| compound | space group | case | method | remark | result |
|---|---|---|---|---|---|
| K2ZrO3 | Pnma | holes | HSE06 + SOC | - | highest power factor over relaxation time (300 K) 9.7 ×10¹⁰ W/(m K² s); highest power factor over relaxation time (600 K) 16 ×10¹⁰ W/(m K² s); highest power factor over relaxation time (900 K) 19 ×10¹⁰ W/(m K² s) |
| rhombohedral Sn$_3$S$_4$ | R$\bar{3}$m | negative charge carriers (e⁻) | HSE06 + SOC | - | highest power factor over relaxation time (300 K) 0.92 ×10¹⁰ W/(m K² s); highest power factor over relaxation time (600 K) 0.95 ×10¹⁰ W/(m K² s); highest power factor over relaxation time (900 K) 0.26 ×10¹⁰ W/(m K² s) |
| jeremejevite (Al$_6$(BO$_3$)$_5$F$_3$) | - | negative charge carriers (e⁻) | HSE06 + SOC | - | highest power factor over relaxation time (300 K) 3.1 ×10¹⁰ W/(m K² s); highest power factor over relaxation time (600 K) 7.9 ×10¹⁰ W/(m K² s); highest power factor over relaxation time (900 K) 12 ×10¹⁰ W/(m K² s) |
| Ba2TbSbO6 | Fm-3m | electrons | DFT-HSE06 | - | highest power factor over relaxation time (300 K) 6.1 ×10¹⁰ W/(m K² s); highest power factor over relaxation time (600 K) 23 ×10¹⁰ W/(m K² s); highest power factor over relaxation time (900 K) 45 ×10¹⁰ W/(m K² s) |
| wurtzite aluminium antimonide | P6$_3$mc | holes | r²SCAN + SOC | The undoped crystal's own electrons and holes change the coefficient by 10 μV/K or more up to 10¹⁸ per cm³ at 900 K, and the second set's often at heavier doping and lower temperature too. Those values hang on the gap, and on giving electrons and holes the same relaxation time. r2SCAN usually makes a gap too narrow. HSE06 gives these bands a gap of 1.42 eV | highest power factor over relaxation time (with a coefficient of at least 100 microvolt per K, 300 K) 3.3 ×10¹⁰ W/(m K² s) |
| cubic Ba$_2$MgMoO$_6$ | Fm$\bar{3}$m | negative charge carriers (e⁻) | HSE06 + SOC | - | highest power factor over relaxation time (300 K) 16 ×10¹⁰ W/(m K² s); highest power factor over relaxation time (600 K) 40 ×10¹⁰ W/(m K² s); highest power factor over relaxation time (900 K) 55 ×10¹⁰ W/(m K² s) |
| orthorhombic NaPd$_3$Si$_2$ | Imm2 | negative charge carriers (e⁻) | r²SCAN + SOC | The undoped crystal's own electrons and holes change the coefficient by 10 μV/K or more up to 10²¹ per cm³ at 300 K, up to 10²¹ at 600 K and up to 10²¹ at 900 K, and the second set's often at heavier doping and lower temperature too. Those values hang on the overlap, and on giving electrons and holes the same relaxation time. HSE06 gives these bands no gap | highest power factor over relaxation time (300 K) 1.5 ×10¹⁰ W/(m K² s); highest power factor over relaxation time (600 K) 4.0 ×10¹⁰ W/(m K² s); highest power factor over relaxation time (900 K) 6.6 ×10¹⁰ W/(m K² s) |
| orthorhombic K$_2$Ni$_3$S$_4$ | Fddd | negative charge carriers (e⁻) | r²SCAN + SOC | The undoped crystal's own electrons and holes change the coefficient by 10 μV/K or more up to 10¹⁹ per cm³ at 900 K, and the second set's often at heavier doping and lower temperature too. Those values hang on the gap, and on giving electrons and holes the same relaxation time. r2SCAN usually makes a gap too narrow. HSE06 gives these bands a gap of 2.20 eV | highest power factor over relaxation time (300 K) 24 ×10¹⁰ W/(m K² s); highest power factor over relaxation time (600 K) 33 ×10¹⁰ W/(m K² s); highest power factor over relaxation time (900 K) 34 ×10¹⁰ W/(m K² s) |